Computed values

According to r2SCAN ΔSCF on r2SCAN+rVV10 geometries, a Br atom (bonded to Ga; accepting 2 H bonds from O; one of 3 alike) of intact adsorbed GaBr3 on hydroxyl-terminated α-Al₂O₃(0001) at a bridging OH coverage of 15.3 nm⁻² (at a coverage of 0.73/nm²) (remark: its lab check passed, but had no case like this) has a Br 3d5/2 core-level binding energy (CLBE, from the surface's pre-adsorption vacuum level, aligned to one measured peak) of 73.92 eV.